Compound	Space group	Theory	Heat of formation [eV atom⁻¹]
KFe2GeN	Cmcm	r²SCAN	0.04
Lu2FeAl3	R-3m	r²SCAN	-0.43
Gd2CoSn4	Amm2	r²SCAN	-0.49
ScNi3Si2	P6/mmm	r²SCAN	-0.71